Y2RuFe3 [P63/mmc] was studied in PBEsol+DMFT, where its largest lasting moment of a d shell in the paramagnet equals 1.245 μB and its largest instantaneous moment of a d shell equals 2.145 μB.

Within PBEsol+DMFT, MnSn4Te4Se [I4] is found to have a largest lasting moment of a d shell in the paramagnet of 4.806 μB and a largest instantaneous moment of a d shell of 4.827 μB.